DFT-PBEsol run on clean Ir(111), band of the C-O stretch of CO bonded to three Ir (one mode per cell) at the reacting site after the step CoCp(CO)2 → Co(C5H5)(CO)* + CO*, simulation cell of 1.0 nm² (remark: not checked against measurements; the product may have lower forms) finished: infrared intensity (per cell, field normal to the surface) = 38 km/mol
r2SCAN+rVV10 with HSE06 band edges run on CdI2-type hafnium disulfide, Ru at an interstitial site (Ruᵢ) (remark: a lower state may be missing; a charge may not be stable) finished: zero phonon line (hole capture at charge +1) = 1.47 eV, relaxation energy (hole capture at charge +1) = 0.32 eV, mean phonon energy (hole capture at charge +1) = 35 meV, lower bound on the Huang Rhys factor (hole capture at charge +1) = 9.2, classical barrier to nonradiative capture (hole capture at charge +1) = 1.05 eV, emission width at 300 K (hole capture at charge +1) = 0.32 eV